- HfZr₂MoN₄ (C2/m, No. 12): DFT (LDA) near-Fermi-level density of states (DOS, window half-width ≈ 0.2 eV) 0.186 states/eV per atom
- Ti2CN (R-3m), +3% biaxial strain in the (0001) plane, other dimensions held: RPBE near-Fermi-level density of states (DOS, window half-width ≈ 0.2 eV) 0.342 states/eV per atom, ⟨vF⟩ 5.724 10⁵ m/s
- PdSi (F-43m, No. 216), at 12 GPa: DFT-PBEsol near-Fermi-level density of states (DOS, window half-width ≈ 0.2 eV) 0.400 states/eV per atom, ⟨vF⟩ 10.42 10⁵ m/s
- Fe₂PtNi₅ (P4/mmm, No. 123), +1% uniaxial strain along [001], other dimensions held: DFT-PBEsol near-Fermi-level density of states (DOS, window half-width ≈ 0.2 eV) 0.808 states/eV per atom, spin polarization near the Fermi level -60.00 %, largest atomic spin magnetic moment 2.928 μB, energy difference ΔE with respect to the unstrained lattice 0.983 meV/atom, σ_uniaxial (tensile > 0) 3.070 GPa
- Ta₂TiCN₂ (Pm, No. 6): rSCAN near-Fermi-level density of states (DOS, window half-width ≈ 0.2 eV) 0.340 states/eV per atom
- bcc Fe (Im-3m): DFT-PBEsol near-Fermi-level density of states (DOS, window half-width ≈ 0.2 eV) 0.964 states/eV per atom, ⟨vF⟩ 3.969 10⁵ m/s, spin polarization near the Fermi level 46.86 %, largest atomic spin magnetic moment 2.243 μB, Drude ħω_p (rms average over x, y and z) 6.654 eV, ρ × λ (directional average) 5.449 10⁻¹⁶ Ω m²; vs experimental value: ordered moment 2.18 μB (for Fe, spin moment, 3d plus 4s, neutron diffraction), plasma energy 4.1 eV
- ZrSi3C2Ge2 (Cmm2), at 5 GPa: DFT-PBE near-Fermi-level density of states (DOS, window half-width ≈ 0.2 eV) 0.206 states/eV per atom
- ZrTeO₄F₂ (Pmmm, No. 47), on the lattice of ZrWO4F2: DFT-PBE near-Fermi-level density of states (DOS, window half-width ≈ 0.2 eV) 0.182 states/eV per atom
- CsCl-type PtZr: DFT-PBE near-Fermi-level density of states (DOS, window half-width ≈ 0.2 eV) 1.012 states/eV per atom, ⟨vF⟩ 5.538 10⁵ m/s
- ZnAg₂Ge (Fm-3m, No. 225), on the lattice of LiAg2Ge: DFT-PBE near-Fermi-level density of states (DOS, window half-width ≈ 0.2 eV) 0.312 states/eV per atom, ⟨vF⟩ 9.686 10⁵ m/s, Drude ħω_p (rms average over x, y and z) 6.745 eV, ρ × λ (directional average) 10.41 10⁻¹⁶ Ω m²
- Mg₃In₃Si₂ (Pm, No. 6), -3.6% biaxial strain in the (001) plane: DFT-PBE near-Fermi-level density of states (DOS, window half-width ≈ 0.2 eV) 0.339 states/eV per atom, energy difference ΔE with respect to the unstrained lattice 15.73 meV/atom, mean in-plane normal stress in the tension-positive convention -3.353 GPa
- Co₂Rh (P-3m1, No. 164): DFT-PBE near-Fermi-level density of states (DOS, window half-width ≈ 0.2 eV) 1.253 states/eV per atom, ⟨vF⟩ 3.154 10⁵ m/s, spin polarization near the Fermi level -45.85 %, largest atomic spin magnetic moment 1.810 μB
- VH (Fm-3m, No. 225), on the lattice of NiH: DFT-PBE near-Fermi-level density of states (DOS, window half-width ≈ 0.2 eV) 0.678 states/eV per atom, ⟨vF⟩ 3.680 10⁵ m/s
- Al (Fm-3m): DFT-r2SCAN near-Fermi-level density of states (DOS, window half-width ≈ 0.2 eV) 0.358 states/eV per atom, ⟨vF⟩ 14.84 10⁵ m/s, Voigt–Reuss–Hill shear modulus 40.91 GPa, E_Hill 107.1 GPa, Hill-averaged Poisson ratio 0.308, vL (polycrystal) 7.234 km/s; vs experimental value: shear modulus 26 GPa (fcc), Young's modulus 71 GPa (350 K), Poisson's ratio 0.35 (refined aluminium), longitudinal speed of sound 6.42 km/s (298 K)
- HfNiSi2 (Pmn21): DFT-PBEsol near-Fermi-level density of states (DOS, window half-width ≈ 0.2 eV) 0.294 states/eV per atom
- VSe₂, 2D slab: revPBE near-Fermi-level density of states (DOS, window half-width ≈ 0.2 eV) 0.498 states/eV per atom, spin polarization near the Fermi level 81.47 %, largest atomic spin magnetic moment 1.417 μB
- FeCoPtNi (Pmmm, No. 47), +1% biaxial strain in the (001) plane: DFT-PBEsol near-Fermi-level density of states (DOS, window half-width ≈ 0.2 eV) 0.776 states/eV per atom, ⟨vF⟩ 3.492 10⁵ m/s, spin polarization near the Fermi level -53.66 %, largest atomic spin magnetic moment 2.924 μB
- RhAl (P-6m2, No. 187): DFT-PBEsol near-Fermi-level density of states (DOS, window half-width ≈ 0.2 eV) 0.707 states/eV per atom, ⟨vF⟩ 5.021 10⁵ m/s
- W₂CSi (R-3m, No. 166): DFT-PBEsol near-Fermi-level density of states (DOS, window half-width ≈ 0.2 eV) 0.617 states/eV per atom, ⟨vF⟩ 5.150 10⁵ m/s
- Zr₄WC₅ (R-3m, No. 166), +3% uniaxial strain along [0001]: DFT-r2SCAN near-Fermi-level density of states (DOS, window half-width ≈ 0.2 eV) 0.190 states/eV per atom
- antiperovskite CdCNi3 (Pm-3m): DFT-PBEsol near-Fermi-level density of states (DOS, window half-width ≈ 0.2 eV) 0.815 states/eV per atom
- Ba2NbTiO6 (P4/mmm), +4.5% shear strain between [100] and [001]: DFT-PBE near-Fermi-level density of states (DOS, window half-width ≈ 0.2 eV) 0.222 states/eV per atom
- Mn3WP2As2 (Pm), +3.6% biaxial strain in the (001) plane: DFT-PBEsol near-Fermi-level density of states (DOS, window half-width ≈ 0.2 eV) 0.508 states/eV per atom, spin polarization near the Fermi level -26.37 %, largest atomic spin magnetic moment 2.112 μB, energy difference ΔE with respect to the unstrained lattice 27.24 meV/atom, mean in-plane normal stress in the tension-positive convention 8.381 GPa
- MoIr₂Si₆ (P-3m1, No. 164), at 5 GPa: DFT-PBE near-Fermi-level density of states (DOS, window half-width ≈ 0.2 eV) 0.339 states/eV per atom